First-principles data

tetragonal BaNpO4Rb (space group I4mm, tetragonal) | r²SCAN | nearest neighbours (Np–O): 2.01 Å | nearest neighbours (Ba–O): 2.70 Å | nearest neighbours (Rb–O): 2.72 Å
monoclinic Bi2CdGeO6 (space group P21/c, monoclinic) | r²SCAN | nearest neighbours (Ge–O): 1.75 Å | nearest neighbours (Bi–O): 2.12 Å | nearest neighbours (Cd–O): 2.21 Å
tetragonal Au3MoZr4 (space group P4/mmm, tetragonal) | r²SCAN | nearest neighbours (Zr–Mo): 2.86 Å | nearest neighbours (Zr–Au): 2.95 Å
Nd3Ga5O12 (space group Ia-3d) | r²SCAN | nearest neighbours (Ga–O): 1.86 Å | nearest neighbours (Nd–O): 2.42 Å
monoclinic MnNi2S6 (space group C2/m, monoclinic) | r2SCAN+rVV10 | nearest neighbours (Ni–S): 2.23 Å | nearest neighbours (Mn–S): 2.32 Å
monoclinic Br3K4N2 (space group C2/c, monoclinic) | r2SCAN+rVV10 | nearest neighbours (N–N): 1.17 Å | nearest neighbours (K–N): 2.77 Å | nearest neighbours (K–Br): 3.15 Å
monoclinic CeScTe4Tl2 (space group P2/m, monoclinic) | r2SCAN+rVV10 | nearest neighbours (Sc–Te): 2.97 Å | nearest neighbours (Ce–Te): 3.16 Å | nearest neighbours (Tl–Te): 3.36 Å
trigonal CdF6SnV (space group P-31c, trigonal) | r2SCAN+U | nearest neighbours (V–F): 2.09 Å | nearest neighbours (Cd–F): 2.24 Å | nearest neighbours (Sn–F): 2.41 Å